First-principles data

crystal, symmetry, system, method, result
KLiTa4Te3, Cmcm, -, r²SCAN, formation energy -0.6 eV per atom
Hf4InGaN2, Pmmn, (012)-oriented surface, r²SCAN, work function Φ 3.9 eV